formula; system; theory; remark; log10 of the net rate per site in s⁻¹, ignoring competing reactions (150 °C); log10 of the net rate per site in s⁻¹, ignoring competing reactions (250 °C); log10 of the net rate per site in s⁻¹, ignoring competing reactions (350 °C); log10 of the net rate per site in s⁻¹, ignoring competing reactions (450 °C)
methylated amorphous SiO2 with 2.8 Si-CH3/nm² and 1.4 OH/nm² (model of SiOCH); reaction O-H* + Ni(dmap)2 → O-Ni(dmap)* + Hdmap (Ni(dmap)2 = bis(1-dimethylamino-2-propoxo)nickel), 1.45 nm² cell, gas at 10 Pa; transition-state theory on ωB97M-V//r²SCAN+rVV10; "r2SCAN+rVV10 missed its lab check on sticking probabilities; a lower path may exist; a spin crossing wasn't calculated; one patch of a glass that a learned potential made; the slab may have a lower form"; 4.1; 4.1; 4.1; 4.1